Computed values

r²SCAN predicts that Y2Rh2PbSi (Imma) has an average distance from Pb to its 4 nearest neighbors of 2.798 Å. PBEsol predicts that Ba2Mn4Pb3Ge (Amm2) (remark: not the ground state) has an average distance from Pb to its 4 nearest neighbors of 2.744 Å.